DFT results

phonons alone in r2SCAN, at 300 K predicts that hexagonal Co3HoB2 (space group P6/mmm) has an electron MFP at room temperature from r²SCAN of 6.7 nm.
phonons alone in r2SCAN, at 300 K gives tetragonal Ga2ZnCuDy (space group I4mm) an electron MFP at room temperature from r²SCAN of 8.2 nm.
phonons alone in r2SCAN, at 300 K predicts that tetragonal Tc2MoNb2 (space group P4mm) has an electron MFP at room temperature from r²SCAN of 25.0 nm.
phonons alone in r2SCAN, at 300 K gives TaNb5InSb (space group Pmm2) an electron MFP at room temperature from r²SCAN of 1.0 nm.
phonons alone in r2SCAN, at 300 K gives ScZr4B6C2 (space group R-3m) an electron MFP at room temperature from r²SCAN of 21.1 nm.
phonons alone in r2SCAN, at 300 K gives rhombohedral NdB2C (space group R-3m) an electron MFP at room temperature from r²SCAN of 5.6 nm.
phonons alone in r2SCAN, at 300 K gives hexagonal WV3N4 (space group P-6m2) an electron MFP at room temperature from r²SCAN of 15.9 nm.
phonons alone in r2SCAN, at 300 K predicts that hexagonal Al3NiDy3Ge2 (space group P-62m) has an electron MFP at room temperature from r²SCAN of 5.9 nm.
phonons alone in r2SCAN, at 300 K gives rhombohedral Nb2Ti3C3N2 (space group R-3m) an electron MFP at room temperature from r²SCAN of 3.9 nm.
phonons alone in r2SCAN, at 300 K predicts that monoclinic Ti5MgN6 (space group C2/m) has an electron MFP at room temperature from r²SCAN of 4.4 nm.
phonons alone in r2SCAN, at 300 K gives orthorhombic Ag3MgSc4 (space group Pmmm) an electron MFP at room temperature from r²SCAN of 4.0 nm.
phonons alone in r2SCAN, at 300 K gives hexagonal AlTbB4 (space group P6/mmm) an electron MFP at room temperature from r²SCAN of 8.3 nm.
phonons alone in r2SCAN, at 300 K predicts that Ca2Cu3Zn8Al6 (space group R-3m) has an electron MFP at room temperature from r²SCAN of 15.2 nm.
phonons alone in r2SCAN, at 300 K predicts that trigonal BeVZr3B7 (space group P3m1) has an electron MFP at room temperature from r²SCAN of 31.6 nm.
phonons alone in r2SCAN, at 300 K predicts that LiAu4 (space group I4/m) has an electron MFP at room temperature from r²SCAN of 18.4 nm.
phonons alone in r2SCAN, at 300 K predicts that orthorhombic Zr2ScN3 (space group Pnnm) has an electron MFP at room temperature from r²SCAN of 11.0 nm.